First-principles data

| crystal | space group | case | method | remark | result |
|---|---|---|---|---|---|
| RuAl | Pm-3m | Ge migration by the vacancy mechanism, starting from Ge on Ru's site and a vacancy of Ru, whose lowest pair has Ge moved to Al's site | RPBE on r2SCAN geometries | not checked against measurements; an upper bound; activation energies built on it missed their lab check | migration barrier in all three dimensions 2.16 eV; energy of the highest solute–vacancy exchange transition state above the lowest-energy solute–vacancy pair 1.60 eV |
| ZB indium phosphide | - | diffusion of the Be<sub>In</sub>-V<sub>In</sub> complex, path: the lowest for long-range travel, charge -4 | r2SCAN | the pair may not be bound | migration energy ΔE<sub>m</sub> 2.08 eV |
| diffusion of the interstitial N along the (211) twin boundary in C11b WSi2 | - | - | PBEsol | not checked against measurements | migration barrier along [1-20] 1.11 eV; migration barrier along [21-5] 1.11 eV; lowest-direction migration energy relative to bulk 0.25 eV; migration barrier in the easiest direction minus the bulk's, plus the segregation energy -1.53 eV |
| cubic BAs | F-43m | Zr migration by the interstitial mechanism, path: the lowest for long-range travel, charge 0 | DD-r2SCAN | not checked against measurements | migration energy ΔE<sub>m</sub> 2.24 eV; volume of migration, defined as +∂E<sub>m</sub>/∂p 8.4 Å3; lowest slope of migration energy vs. tensile biaxial strain in the (001) plane among hop orientations -182 meV/%; strain derivative of the migration barrier for biaxial strain in the (001) plane (tensile positive), maximum over orientations -26 meV/%; min. dE_m/dε over orientations (uniaxial stress ∥ [110], tensile ε > 0) -192 meV/%; upper limit over orientations of the slope of hopping barrier versus tensile strain, uniaxial loading along [110] 13 meV/% |
| rock salt zirconium nitride | Fm-3m | diffusion of the Pd<sub>Zr</sub>-V<sub>Zr</sub> complex, path: the lowest for long-range travel | PBEsol | not checked against measurements | migration energy ΔE<sub>m</sub> 2.89 eV |
| IrO<sub>2</sub> (iridium oxide) | P4<sub>2</sub>/mnm | interstitial Co (Co<sub>i</sub>) diffusion | r2SCAN | not checked against measurements | migration energy along [001] 0.18 eV; migration barrier in all three dimensions 2.42 eV; transition-state solution energy of Co, highest saddle, vs. elemental bulk Co 2.23 eV |
| Ni<sub>2</sub>Al<sub>3</sub> intermetallic | P-3m1 | vacancy-mediated migration of Na, on Al's site, paired with a vacancy of Al | PBEsol on r2SCAN geometries | not checked against measurements; an upper bound; activation energies built on it missed their lab check | migration barrier within the (001) plane 1.99 eV; upper bound on the 3D migration barrier 2.35 eV; energy of the highest solute–vacancy exchange transition state above the lowest-energy solute–vacancy pair 1.63 eV |
| Si<sub>2</sub>N<sub>2</sub>O (disilicon dinitride oxide) | Cmc2<sub>1</sub> | interstitial C (C<sub>i</sub>) diffusion, path: the lowest for long-range travel along one line, charge -2 | HSE06 | not checked against measurements | migration energy ΔE<sub>m</sub> 2.35 eV |
| RhAl (rhodium aluminide) | Pm-3m | vacancy-mediated migration of In, on Rh's site, paired with a vacancy of Rh | optB86b-vdW on r2SCAN geometries | not checked against measurements; an upper bound; activation energies built on it missed their lab check | migration barrier in all three dimensions 3.22 eV; energy of the highest solute–vacancy exchange transition state above the lowest-energy solute–vacancy pair 0.98 eV |
| diffusion of the pair of substitutional In and a vacancy on Al sites in bulk L12 Al3Sc | - | - | PBEsol | not checked against measurements | activation barrier for migration 1.05 eV |
| Σ3 (112)[1-10] symmetric tilt grain-boundary diffusion of the substitutional Zn–vacancy pair, vacancy on Ni sites, in CsCl-type NiAl | - | - | PBEsol | not checked against measurements; a path might leave an antisite behind; a lower path may exist | migration barrier along [1-10] 2.34 eV; migration barrier along [11-1] 2.96 eV; lowest-direction migration energy relative to bulk -0.34 eV; migration barrier in the easiest direction minus the bulk's, plus the segregation energy -0.81 eV |
| NbSi<sub>2</sub> (niobium disilicide) | P6<sub>2</sub>22 | interstitial vanadium diffusion | RPBE on r2SCAN geometries | not checked against measurements | migration barrier in all three dimensions 1.06 eV; transition-state solution energy of V, highest saddle, vs. elemental bulk V 4.31 eV |